Calculated properties

ordered In0.25Ga0.75As0.25Sb0.75 (R3m, No. 160) by PET-OMat-S (machine-learned potential) (remark: without LO-TO splitting) -> maximum zone-center phonon frequency (no LO-TO splitting) 235 cm⁻¹
Ir5Mo (C2/m, No. 12) by PBEsol (remark: without LO-TO splitting) -> maximum zone-center phonon frequency (no LO-TO splitting) 201 cm⁻¹
InSbTe2 (R3m, No. 160) by PBEsol (remark: without LO-TO splitting) -> maximum zone-center phonon frequency (no LO-TO splitting) 144 cm⁻¹
AlCrTaC (P-6m2, No. 187) by PET-OMat-S (machine-learned potential) (remark: without LO-TO splitting) -> maximum zone-center phonon frequency (no LO-TO splitting) 642 cm⁻¹
Sn4Cu2Pd (R-3m, No. 166) by MACE-MPA-0 (machine-learned potential) (remark: without LO-TO splitting) -> maximum zone-center phonon frequency (no LO-TO splitting) 169 cm⁻¹
In2Au4Sb (R-3m, No. 166) by PBEsol (remark: without LO-TO splitting) -> maximum zone-center phonon frequency (no LO-TO splitting) 155 cm⁻¹
Ru2Mo4NbTi (R-3m, No. 166) by PET-MAD-S 1.6 (machine-learned potential) (remark: without LO-TO splitting) -> maximum zone-center phonon frequency (no LO-TO splitting) 291 cm⁻¹
Mo6W3Nb (P21/m, No. 11) by PBEsol (remark: without LO-TO splitting) -> maximum zone-center phonon frequency (no LO-TO splitting) 272 cm⁻¹
ordered Cd0.2Zn0.8Se0.6Te0.4 (Imm2, No. 44) by Stillinger-Weber (force field) (remark: without LO-TO splitting) -> maximum zone-center phonon frequency (no LO-TO splitting) 320 cm⁻¹
Ge4C (R-3m, No. 166) by PET-MAD-S 1.6 (machine-learned potential) (remark: without LO-TO splitting) -> maximum zone-center phonon frequency (no LO-TO splitting) 649 cm⁻¹
ScLaC (Pmmn, No. 59) by PBEsol (remark: without LO-TO splitting) -> maximum zone-center phonon frequency (no LO-TO splitting) 442 cm⁻¹
Al3PtCo2 (P4/mmm, No. 123) by PBEsol (remark: without LO-TO splitting) -> maximum zone-center phonon frequency (no LO-TO splitting) 385 cm⁻¹
Mn2Ca2P2N (C2/m, No. 12) by r2SCAN (remark: without LO-TO splitting) -> maximum zone-center phonon frequency (no LO-TO splitting) 794 cm⁻¹
InZrSc2 (I4/mmm, No. 139) by MACE-MPA-0 (machine-learned potential) (remark: without LO-TO splitting) -> maximum zone-center phonon frequency (no LO-TO splitting) 180 cm⁻¹
CrW4V5 (P4/mmm, No. 123) by PBEsol (remark: without LO-TO splitting) -> maximum zone-center phonon frequency (no LO-TO splitting) 331 cm⁻¹
Ga4CoSc5 (P4/mmm, No. 123) by PBEsol (remark: without LO-TO splitting) -> maximum zone-center phonon frequency (no LO-TO splitting) 277 cm⁻¹